First-principles data

PBE run on Li6F5Br (P2/m), at 6 GPa (remark: doubtful) finished: directional harmonic mean hole mass ⟨1/mh*⟩⁻¹ = 0.552 m_0
r2SCAN run on Ge5SiN8 (I-4) (remark: doubtful) finished: directional harmonic mean hole mass ⟨1/mh*⟩⁻¹ = 1.423 m_0
revPBE+D3(BJ) run on NaInO2 (sodium indate) (R-3m), +1% uniaxial strain parallel to [11-20] (remark: doubtful) finished: directional harmonic mean hole mass ⟨1/mh*⟩⁻¹ = 1.679 m_0
mBJ run on CaYGaO4 (calcium yttrium gallium oxide) (I4mm) finished: directional harmonic mean hole mass ⟨1/mh*⟩⁻¹ = 1.711 m_0
PBE+D3 run on MgZnO2 (magnesium zinc oxide) (P3m1), (10-10) plane strained biaxially by +2%, remaining dimensions unchanged (remark: doubtful) finished: directional harmonic mean hole mass ⟨1/mh*⟩⁻¹ = 0.758 m_0
LDA run on Ga3SeS2 (C2/m), -0.8% biaxial strain in the (010) plane finished: directional harmonic mean hole mass ⟨1/mh*⟩⁻¹ = 0.279 m_0
r2SCAN run on LuNbO4 (lutetium orthoniobate) (P21) (remark: doubtful) finished: directional harmonic mean hole mass ⟨1/mh*⟩⁻¹ = 2.383 m_0
PBEsol run on MgCdZn2O4 (magnesium cadmium zinc oxide) (Pm) finished: directional harmonic mean hole mass ⟨1/mh*⟩⁻¹ = 0.525 m_0